| Compound | System | Functional | Remark | Atomic spin population (Voronoi partitioning) [electrons] | s-orbital spin population in the atom's PAW sphere [electrons] | Local p-channel spin population (PAW-sphere projection) [electrons] | d-orbital spin population in the atom's PAW sphere [electrons] |
|---|---|---|---|---|---|---|---|
| diamond cubic elemental silicon | B-S pair (B_Si–S_Si), charge 0, spin 1/2, about C3v symmetry, nucleus: Si with 4 Si at 2.35 to 2.36 Å, 3.41 Å from the atom with the most spin, mean of 3 alike | HSE06 | probably depends on the cell's size | 0.021 | 0.004 | 0.003 | 0.001 |